Calculations on vacancy-assisted Ca migration in NbB2 (P6/mmm) (replacing niobium, with a niobium-site vacancy as its partner) with DFT-r2SCAN (remark: not checked against measurements; the ideal crystal is unstable in this method) yield a solute–vacancy binding enthalpy at 0 K (positive when the pair is bound) of 0.04 eV.
With binary-encounter-Bethe (BEB) theory on G0W0 levels//ωB97X-D3(BJ), we obtain for gaseous ZrEtCl (name: chloro(ethyl)zirconium) (remark: not checked against measurements; a ground state's spin is unsure) a maximum of the total ionization cross section σ_ion(E) for electron collisions of 16.1 Å² and an electron energy at the peak of the ionisation cross section of 64 eV.
With r2SCAN with a full core hole, we obtain for an O atom (neighbours Zn at 1.92 Å (which has 4 O), Zn at 2.04 Å (4 O), Ga at 2.08 Å (4 O), In at 2.12 Å (5 O); 2.49 Å from the defect) at an O vacancy (charge 0; the missing O was bonded to 2 Ga and 2 Zn; nearest metals Ga at 1.5 Å, Ga at 1.6 Å, Zn at 2.5 Å, Zn at 2.8 Å and Zn at 3.3 Å) in non-crystalline In–Ga–Zn oxide with [In]:[Ga]:[Zn] = 1:1:4 (remark: such values missed their lab check; a learned potential made the glass; includes a lasting rearrangement of the glass) a change in oxygen K-edge X-ray absorption onset energy from that of the same atom without the defect of -0.23 eV and an O K-edge absorption centroid shift relative to the same atom without the defect of -0.11 eV.
With rev-vdW-DF2, we obtain for gaseous VF5 in the saturated vapor over solid VF5 (chain structure, space group Pnma, 8 formula units per primitive cell) (remark: this method missed its lab check on differences between like compounds; melting and decomposition are ignored; this functional's sublimation energies depend on the pseudopotentials) an equilibrium mole fraction at the temperature corresponding to a vapor pressure of 1 mmHg of 1.
With PBE0-D3(BJ)/SMD//B3LYP-D4, we obtain for the aqueous cleavage of the Si-O bond of SiF-O at a corner of the prism Si6O9, on the edge between its two triangles, whose other corners bear H (a cluster model of SiO2) by acid hydrolysis with H3O⁺ (3 further explicit waters, etchant at 1 mol/L, associative path) (remark: this method missed its lab check; probably too high, as the hydronium must stay beside the bond) a product-complex free energy at 25 °C, referenced to the free reactants of 33.6 kJ/mol.
Calculations on the Si-O hydrolysis step in acidic wet etching of low-k OSG (modeled by the Si(CH3)(OH)2-OSiH3 cluster) with aqueous H3O⁺ (without additional explicit water molecules, etchant 1 mol L⁻¹, associative route) with LC-ωPBE-D3(BJ)/SMD//B3LYP-D4 (remark: this method missed its lab check; the change with temperature is unreliable; with so few waters the barrier may be far off) yield a base-10 logarithm of the per-bond Eyring rate in s⁻¹ at 80 °C and an etchant concentration of 1 mol L⁻¹ of 1.6 and a base-10 logarithm of the per-bond Eyring rate in s⁻¹ at 160 °C and an etchant concentration of 1 mol L⁻¹ of 3.5.
Calculations on the reaction TaCp2(NH)* + H* → TaCp(NH)* + CpH* on N-terminated ε-TaN(10-11) with rev-vdW-DF2 (remark: this method missed its lab check; the barrier may be far too high, as the path may not begin at the reactant's lowest pose; the path's real top is probably higher; only an estimate, as no saddle converged) yield an activation energy relative to the separately adsorbed reactants of 2.31 eV.
Calculations on B on Mg's site next to Ti on Mg's site in MgO (Fm-3m) (in its lowest form at each charge) with DD-r2SCAN (remark: not checked against measurements) yield a double donor level (+1/+2) above Ev of 5.92 eV, a pressure coefficient of ε(+2/+1) − EV of 8 meV/GPa and a linear pressure coefficient of E_CBM − ε(+2/+1) of 56 meV/GPa.
With PBEsol ΔSCF on r2SCAN geometries, we obtain for a Ru atom (bonded to 9 Ru at 2.55 to 2.76 Å; in the electrode's outer plane) in a stack of a-Al2O3 with Ru(0001) top and bottom electrodes (remark: atoms' shifts narrowly missed their lab check; one small model of the interface; the stack has a lower, rebuilt form) an EB^F(Ru 3d, solid) − EB^V(Ru 3d, RuO4 gas) of -14.98 eV, a Ru 3d core-level shift (CLS) with respect to the mean line inside the electrode of -0.40 eV, a Ru 3d core-level shift in the initial-state approximation, referenced to the mean line inside the electrode of -0.29 eV and a Ru 3d ΔBE (screening contribution, vs. electrode-interior average) of -0.11 eV.
Calculations on the band of the Ga-O stretch of OH bonded to Ga (one mode per cell) at the reacting site before the step O-H* + O-SiH2(NHtBu)* → (O)2SiH2* + tBuNH2 (earlier: SiH2(NHtBu)2 binds at O-H and loses NHtBu as tBuNH2) on amorphous InGaZnO4 with 6.9 OH per nm² (1.2 nm² cell) with r2SCAN+rVV10 (remark: such values missed their lab check in r2SCAN+rVV10; one small patch, and a learned potential made the glass) yield a harmonic wavenumber of 619 cm^-1.
Calculations on the band of the C-C stretch of CH bonded to two C and Ru (mixed with the bend of CH bonded to two C and two Ru; the 4th highest in wavenumber of 4 such; one mode per cell) at the reacting site after the step RuCp2 → C10H9Ru* + H* (RuCp2 dissociates at a C-H bond of a ring) on clean Ru(0001) (1.0 nm² surface cell) with r2SCAN+rVV10 (remark: such values missed their lab check in r2SCAN+rVV10; the product may have lower forms) yield a harmonic wavenumber of 1074 cm^-1 and a ν̃_harm with H replaced by ²H of 996 cm^-1.
With LC-ωPBE-D3(BJ)/SMD//B3LYP-D4, we obtain for the aqueous Si(GeH3)(OH)2-GeH3 + F⁻ reaction (Si–Ge cleavage, SiGe cluster model) (2 added explicit waters, c(etchant) = 1 mol/L, along the associative path) (remark: this method missed its lab check; ωB97M-V's barriers for Ge and SiGe are far above those from measured etch rates) a largest free energy barrier at 25 °C measured from the reactants or any preceding minimum of 34.5 kJ/mol and a base-10 logarithm of the per-bond Eyring rate in s⁻¹ at 25 °C and an etchant concentration of 1 mol L⁻¹ of 6.7.